Simulation summary

## full-Heusler TiRu$_2$Si (1 1 0) surface, film 14.7 angstroms in thickness
r²SCAN+SOC results
surface energy γ: 2.69 J/m^2

## MgCd$_2$SSe$_2$ (P3m1)
r²SCAN-L results
remark: doubtful: it includes the strain energy of another functional's geometry
ΔH$_f$: -0.89 eV atom⁻¹

## monoclinic lanthanum orthotantalate
r²SCANh results
computed widest gap in the density of states around E$_F$: 4.858 eV
computed occupied-unoccupied gap: 4.858 eV

## BaAuP (P-3m1)
DFT (r2SCAN) results
lattice parameter a: 4.427 Å
c-axis lattice parameter: 9.115 Å

## MoSi2-type Ti2Pd (I4/mmm), Lu substituting for Ti, 1 in 18
MS-PBEl results
remark: doubtful: it includes the strain energy of another functional's geometry
substitution energy: 0.68 eV

## CaCuAl (1 0 0) surface (Pnma), film 3.5 angstroms in thickness
DFT (r2SCAN) results
remark: doubtful
density of states within about 0.2 eV of the Fermi energy: 0.547 states/eV per atom

## MoOI$_4$ (P1)
vdW-DF-C09 results
density of states within about 0.4 eV of the Fermi energy: 0.557 states/eV per atom

## YInSnBr$_6$ (P312)
PET-OMAD-S (machine-learned potential) results
B$_0$: 15 GPa

## YZnSn (P6$_3$/mmc)
DFT-LDA results
density of states within about 0.4 eV of the Fermi energy: 0.207 states/eV per atom

## Ti$_2$NiAl (P4/mmm), neutral V$_{\mathrm{Ni}}$, 32-atom supercell, elemental reference states
mBEEF results
remark: doubtful: it includes the strain energy of another functional's geometry
defect formation enthalpy ΔH$_f$: 1.77 eV

## NaMg2InSe4 (I-42m)
hybrid DFT (HSE06) results
computed E$_{gap}$: 2.97 eV

## zinc(II) bromide (ZnBr$_2$) (I$\bar{4}$2d), (1 1 0) surface plane, film 10.2 angstroms in thickness
DFT-LDA results
electron affinity χ: 4.11 eV

## cobalt phosphosulphide (CoPS) (P2$_1$/c)
DFT (PBEsol) results
G$_{VRH}$: 126.0 GPa
polycrystalline Young's modulus (Hill): 304.4 GPa
ν$_{VRH}$: 0.208
polycrystalline longitudinal elastic wave velocity v$_l$: 8.122 km/s
speed of sound (shear waves, polycrystal): 4.933 km/s

## SrCa$_2$Ir (Cmcm)
PET-MAD-S 1.6 (machine-learned potential) results
B$_0$: 27 GPa

## Pt4Ag2Se3S3 (P3m1)
DFT (r2SCAN) results
ρ: 9.310 g/cm3
nearest-neighbor distance averaged over all atoms: 2.457 Å
lattice parameter a: 7.257 Å
c-axis lattice parameter: 5.198 Å
mean interatomic distance between selenium and its 3 nearest neighbouring atoms: 2.468 Å
mean interatomic distance between sulfur and its 3 nearest neighbouring atoms: 2.383 Å

## Ti$_3$Ni$_3$Ge$_2$Si (10$\bar{1}$0) surface (P$\bar{6}$2m), film 10.7 angstroms in thickness
DFT (PBEsol) results
density of states within about 0.2 eV of the Fermi energy: 0.879 states/eV per atom

## Hf$_2$TiIrO$_8$ (1 0 0) surface (Cmm2), film 10.0 angstroms in thickness
HISS results
net magnetic moment μ: 0.08 Bohr magnetons per atom

## Cu$_3$PS$_2$Se$_2$ (Pmn2$_1$), Te$_{\mathrm{Se}}$ (site 1 of 2), 1/8 substitution
DFT (r2SCAN) results
substitution energy: 0.67 eV

## SnSi$_4$C (P3m1), N$_{\mathrm{C}}$, 1/4 substitution
hybrid DFT (HSE06) results
computed occupied-unoccupied gap: 0.000 eV

## SrCuGe (P-6m2), neutral Cu vacancy, 24-atom cell, from the pure elements
r²SCAN+D3(BJ)-ATM+SOC results
remark: doubtful
defect formation enthalpy ΔH$_f$: 0.97 eV

## β-NbPt$_3$, Mn$_{\mathrm{Pt}}$ (site 3 of 4), 1/24 substitution
DFT (r2SCAN) results
density of states within about 0.4 eV of the Fermi energy: 0.487 states/eV per atom
spin polarization P close to the Fermi level: -8.76 %
net spin magnetization integrated over the cell: 4.161 μB
max. atomic spin moment m$_s$: 4.011 μB

## InScAl$_2$O$_6$ (Cm)
DFT (PBEsol) results
computed E$_{gap}$: 2.14 eV

## Ba2Sr2Cu (P4/mmm), neutral Ba vacancy (12-fold site), 30-atom cell
DFT (PBEsol) results
density of states within about 0.4 eV of the Fermi energy: 1.096 states/eV per atom

## W2Ag2CuAl3 (P4mm), Zr substituting for W (next to 4 Ag, 4 Al and 4 Cu), 1 in 8
DFT-LDA results
density of states within about 0.4 eV of the Fermi energy: 0.626 states/eV per atom